First-principles data

We ran r²SCAN on TaSi in Cmmm and found that its lattice constant a is 3.551 Å, its lattice constant b is 4.672 Å, its lattice constant c is 3.757 Å, its density is 11.14 g/cm³ and its mean distance to the nearest neighbour is 2.585 Å.
We ran GGA-PBEsol on tetragonal MnPt₅ in P4/mmm, No. 123 (remark: not the ground state) and found that its volume is 14.7 Å³ per atom.
We ran HSE on trigonal Sn₈PtNi₇ in P-3m1, No. 164 and found that its volume is 17.3 Å³ per atom.
We ran rVV10 on SnF4 in C2/c (at 2 GPa) (remark: without LO-TO splitting) and found that its top optical phonon is 505 cm⁻¹.
When monoclinic SnTl₂SeTe in P2₁/m, No. 11 is calculated with PET-OMat-S (machine-learned potential), the volume is 36.3 Å³ per atom.
We ran GGA-PBEsol on tetragonal AlIn₂ScN₄ in P4/mmm, No. 123 and found that its volume is 11.4 Å³ per atom.
We ran r2SCAN+D3(BJ) on C2H6Cl5SeTa in Cmc21 and found that its volume is 17.2 Å³ per atom.
When C20H18 in C2 is calculated with HLE16, the mean electron mass is 4.24 electron masses.